BaTh(PO4)2 (space group C2/c) by r2SCAN + SOC → valence spin splitting 0.00 meV, valence spin splitting coefficient α 0.00 eV Å, conduction spin splitting 0.00 meV, conduction spin splitting coefficient α 0.00 eV Å
La2Pd3GaAl4 (space group P-4m2) by r2SCAN (remark: metallic, and in good metals electrons carry most of the heat) → bulk over shear modulus 3.98, longitudinal sound speed 4.51 km/s, transverse sound speed 1.96 km/s, mean sound speed 2.21 km/s, Debye temperature 243 K, minimum lattice thermal conductivity 0.64 W/(m K)